compound  system  method  remark  result
Co at the Σ5 (001) twist grain boundary in fcc Cu  one solute atom per 0.64 nm²  DFT-PBEsol  only its sign in r2SCAN was checked against measurements  Δ(2γ_int) per solute atom in the Rice-Wang model, solute in the as-cleaved position (negative = embrittling) 0.31 eV
C-doped Σ3 (112)[1-10] symmetric tilt grain boundary in bcc Mo  solute coverage of one atom per 0.73 nm²  DFT (r2SCAN)  only its sign was checked against measurements  Δ(2γ_int) per solute atom in the Rice-Wang model, solute in the as-cleaved position (negative = embrittling) 0.04 eV; solute-induced change in work of separation, without solute migration to a more stable surface site 0.01 J/m2